Computed values

| crystal | system | method | remark | result |
|---|---|---|---|---|
| otherwise clean silicon (001) surface with 2×1 periodicity and a single germanium atom immediately below the reaction site | reaction SiH2* → SiH* + H* (decomposition of an adsorbed fragment; the group's H moves to a surface Si atom that is bonded to its site) bridging neighbouring atoms of two dimers in one row (Si and Si), 2.36 nm² surface cell | transition-state theory on r2SCAN+rVV10 | this method missed its lab check on barriers; a state with two lone dangling bonds may have a lower, spin-polarized form | common logarithm of the reaction rate constant over the barrier (s⁻¹) at T = 400 °C 6.0; common logarithm of the reaction rate constant over the barrier (s⁻¹) at T = 600 °C 7.6; common logarithm of the reaction rate constant over the barrier (s⁻¹) at T = 800 °C 8.6; common logarithm of the reaction rate constant over the barrier (s⁻¹) at T = 1000 °C 9.4 |
| (0001)-oriented α-Al2O3 with a hydroxylated surface, 15.3 bridge-bonded OH per nm² | reaction O-H* + WF6 → O-WF5* + HF (first ligand exchange), 1.37 nm² surface cell | transition-state theory on HSE06-D3(BJ)//r2SCAN+rVV10 | r2SCAN+rVV10 missed its lab check on barriers; the products lie above the transition state | lg(k/s⁻¹), intermediate → TS, at 100 °C 9.0; lg(k/s⁻¹), intermediate → TS, at 200 °C 10.0; lg(k/s⁻¹), intermediate → TS, at 300 °C 10.7; lg(k/s⁻¹), intermediate → TS, at 400 °C 11.2 |
| Si(111) covered by 1 ML H (one per top Si atom) | etch step (*Si)2Si(OH)2 + H2O(g) + NH3(g) → (*Si)Si(OH)3 + *SiH + NH3(g) (H2O breaking the Si-Si back bond, with NH3 as the proton's relay; once the site has reacted with 1 H2O), 1.15 nm² surface cell | transition-state theory on HSE06-D3(BJ)//r2SCAN+rVV10 with a CCSD(T) cluster correction | r2SCAN+rVV10 missed its lab check on barriers; a higher saddle may lie on the way | log10 of the first-order rate constant in s⁻¹ for reaction of the adsorbed reactant at 25 °C -7.9; log10 of the first-order rate constant in s⁻¹ for reaction of the adsorbed reactant at 250 °C 0.5; log10 of the first-order rate constant in s⁻¹ for reaction of the adsorbed reactant at 600 °C 5.0 |
| amorphous Si3N4 with 4.3 NH2 and 4.3 NH per nm² | etch step (*N)3SiF + HF(g) + H2O(g) → (*N)2SiF2 + *NH + H2O(g) (HF breaking the Si-N back bond, with H2O as the proton's relay), Si site with initial d(Si–F) = 1.59 Å and d(Si–N) = 1.73, 1.76, 1.78 Å, 1.16 nm² supercell | transition-state theory on HSE06-D3(BJ)//r2SCAN+rVV10 | r2SCAN+rVV10 missed its lab check on barriers; its edge-sharing tetrahedra may be unusually reactive; one patch of a glass that a learned potential made; one site of one small amorphous model; the surface is metastable, as it has a lower form | log10 of the first-order rate constant in s⁻¹ for reaction of the adsorbed reactant at 25 °C -9.9; log10 of the first-order rate constant in s⁻¹ for reaction of the adsorbed reactant at 250 °C 0.0; log10 of the first-order rate constant in s⁻¹ for reaction of the adsorbed reactant at 600 °C 5.2 |
| α-cristobalite SiO2(101) with 4.9 single silanols per nm² | reaction O-SiH3* + N2O → O-SiH2(OH)* + N2 (oxidant's insertion; following O-H* + SiH3(NiPr2) → O-SiH3* + HNiPr2; the grafted Si is bonded to one O of the surface), 1.63 nm² cell | transition-state theory on HSE06-D3(BJ)//r2SCAN+rVV10 | not checked against measurements | log₁₀ of the first-order rate constant for reaction from the adsorbed state, in s⁻¹, at 300 °C -6.0; log₁₀ of the first-order rate constant for reaction from the adsorbed state, in s⁻¹, at 400 °C -3.3 |
| otherwise H-covered 4H-SiC(0001) with bilayer steps | reaction NH2* → NH* + H* (decomposition of an adsorbed fragment; the group's H moves to a surface C atom that is two bonds from its site) at two neighbouring atoms of a step's edge (C-NH2 and bare C), 2.62 nm² cell | transition-state theory on rev-vdW-DF2//r2SCAN+rVV10 | r2SCAN+rVV10 missed its lab check on barriers; the reference surface relaxed to a lower form | common logarithm of the reaction rate constant over the barrier (s⁻¹) at T = 1100 °C 9.6; common logarithm of the reaction rate constant over the barrier (s⁻¹) at T = 1350 °C 10.2; common logarithm of the reaction rate constant over the barrier (s⁻¹) at T = 1600 °C 10.5 |
| otherwise clean Si(001)-2×1 with one P atom in the nearest like top site not bonded to the site | reaction GeH3* → GeH2* + H* (decomposition of an adsorbed fragment; the group's H moves to a surface Si atom that is three or more bonds from its site, and its Ge atom bonds to a surface P atom that is two bonds from its site) at the two atoms of one dimer (Si-GeH3 and Si-H), 2.36 nm² surface cell | transition-state theory on HSE06-D3(BJ)//r2SCAN+rVV10 | r2SCAN+rVV10 missed its lab check on barriers; a bare dimer is flat rather than buckled in some state; a spin crossing wasn't calculated; a structure isn't fully relaxed; its electronic state is in doubt | common logarithm of the reaction rate constant over the barrier (s⁻¹) at T = 400 °C 7.5; common logarithm of the reaction rate constant over the barrier (s⁻¹) at T = 600 °C 8.6; common logarithm of the reaction rate constant over the barrier (s⁻¹) at T = 800 °C 9.4; common logarithm of the reaction rate constant over the barrier (s⁻¹) at T = 1000 °C 9.9 |
| HfF4(100) surface | ligand transfer F* + AlCl(CH3)2 → CH3* + AlFCl(CH3), which hands CH3 to a top Hf atom (originally bonded to 6 F), 1.52 nm² surface cell | transition-state theory on r2SCAN+rVV10 | this method missed its lab check on barriers; a higher saddle may lie on the way; a lower path may exist; the barrier may be largely the molecule's release from another site; the products lie above the transition state | log10 of the first-order rate constant in s⁻¹ for reaction of the adsorbed reactant at 150 °C -3.0; log10 of the first-order rate constant in s⁻¹ for reaction of the adsorbed reactant at 250 °C -0.2; log10 of the first-order rate constant in s⁻¹ for reaction of the adsorbed reactant at 350 °C 1.8 |
| (001)-(2×1) surface of Ge, clean away from the reaction site | reaction PH2* → PH* + H* (decomposition of an adsorbed fragment; the group's H moves to a surface Ge atom that is three or more bonds from its site, and its P atom bonds to a surface Sn atom that is bonded to its site) at the two atoms of one dimer (Ge-PH2 and Sn-H), 2.56 nm² surface cell | transition-state theory on RPBE//r2SCAN+rVV10 | r2SCAN+rVV10 missed its lab check on barriers | common logarithm of the reaction rate constant over the barrier (s⁻¹) at T = 300 °C -6.8; common logarithm of the reaction rate constant over the barrier (s⁻¹) at T = 400 °C -3.9; common logarithm of the reaction rate constant over the barrier (s⁻¹) at T = 500 °C -1.8 |
| hydroxyl-covered β-Ga2O3(010) surface bearing 5.8 terminal and 5.8 bridging OH groups nm⁻² | reaction O-H* + MgCp2 → O-Mg(C5H5)* + CpH (first ligand exchange), 1.37 nm² surface cell | transition-state theory on HSE06-D3(BJ)//r2SCAN+rVV10 | r2SCAN+rVV10 missed its lab check on barriers; a higher saddle may lie on the way; the products lie above the transition state | log₁₀ of the first-order rate constant for reaction from the adsorbed state, in s⁻¹, at 100 °C 9.5; log₁₀ of the first-order rate constant for reaction from the adsorbed state, in s⁻¹, at 200 °C 10.2; log₁₀ of the first-order rate constant for reaction from the adsorbed state, in s⁻¹, at 300 °C 10.6; log₁₀ of the first-order rate constant for reaction from the adsorbed state, in s⁻¹, at 400 °C 10.9 |
| amorphous InGaZnO4 with 6.9 OH per nm² | reaction O-H* + ZnEt2 → O-ZnEt* + C2H6 (first ligand exchange), 1.16 nm² cell | transition-state theory on r2SCAN+rVV10 | this method missed its lab check on barriers; one patch of a glass that a learned potential made | log₁₀ of the first-order rate constant for reaction from the adsorbed state, in s⁻¹, at 100 °C 6.7; log₁₀ of the first-order rate constant for reaction from the adsorbed state, in s⁻¹, at 200 °C 8.0; log₁₀ of the first-order rate constant for reaction from the adsorbed state, in s⁻¹, at 300 °C 8.8; log₁₀ of the first-order rate constant for reaction from the adsorbed state, in s⁻¹, at 400 °C 9.4 |
| otherwise unpassivated Al0.5Ga0.5N(10-10) surface | reaction H* + H* → H2(g) (recombinative desorption) at two bonded surface atoms (Ga-H and N-H), 1.27 nm² surface cell | transition-state theory on RPBE//r2SCAN+rVV10 | r2SCAN+rVV10 missed its lab check on barriers; one random arrangement of the alloy | common logarithm of the reaction rate constant over the barrier (s⁻¹) at T = 700 °C 1.6; common logarithm of the reaction rate constant over the barrier (s⁻¹) at T = 900 °C 3.6; common logarithm of the reaction rate constant over the barrier (s⁻¹) at T = 1100 °C 5.1 |